AgCu2Pd [P4/mmm], at the lattice parameters of PdCu2In | vdW-DF3-opt1 (remark: doubtful) | DOS within ~0.2 eV of E_F 0.306 states/eV per atom
MoSbBi [I4/mmm], biaxial ε_∥ = +1%, (001) plane | rVV10 | DOS within ~0.2 eV of E_F 0.586 states/eV per atom | strain energy E_s 1.593 meV atom⁻¹ | mean in-plane stress σ_∥ (positive = tensile) 0.940 GPa
Pt2B [P6_3/mmc], +1.12% [0001]/[11-20] shear strain | DFT (PBEsol) | DOS within ~0.2 eV of E_F 0.580 states/eV per atom | strain energy E_s -0.023 meV atom⁻¹ | tangential stress -0.024 GPa
SnCu5 [R32] | r2SCAN meta-GGA | DOS within ~0.2 eV of E_F 0.275 states/eV per atom | direction-averaged ω_p 6.782 eV | intraband plasma energy for polarisation parallel to the basal plane 6.856 eV | free-carrier plasma energy in the c direction 6.630 eV | ρ_0λ averaged over transport directions 10.14 10⁻¹⁶ Ω m² | in-plane ρλ product 9.557 10⁻¹⁶ Ω m²
cubic Pt3Zr, biaxial ε_∥ = -0.75%, (001) plane | DFT (PBEsol) | DOS within ~0.2 eV of E_F 0.146 states/eV per atom | strain energy E_s 2.170 meV atom⁻¹ | mean in-plane stress σ_∥ (positive = tensile) -2.960 GPa | average electron speed at the Fermi level 3.900 10⁵ m/s
Sr2Mg2Pt2Si3Ge [C2] | WC (remark: doubtful) | DOS within ~0.2 eV of E_F 0.371 states/eV per atom
ZnLiLa2Si2 [P-6m2], at the lattice parameters of La2CuZnSi2 | WC | DOS within ~0.2 eV of E_F 0.761 states/eV per atom
ZnRh3 [P-6m2] | AM05 | DOS within ~0.2 eV of E_F 1.197 states/eV per atom | average electron speed at the Fermi level 3.274 10⁵ m/s
Cd3Pt4Hg [I4/mmm], on the lattice of Cd3Pt4Zn | optB88-vdW | DOS within ~0.2 eV of E_F 0.236 states/eV per atom
AgCuMo5Ti [Pmm2] | MS-B86bl | DOS within ~0.2 eV of E_F 1.068 states/eV per atom
ZnCuAs [P6_3mc] | r2SCAN+D4 | DOS within ~0.2 eV of E_F 0.053 states/eV per atom
InAuPd4 [C2/m] | r2SCAN+SOC | DOS within ~0.2 eV of E_F 0.415 states/eV per atom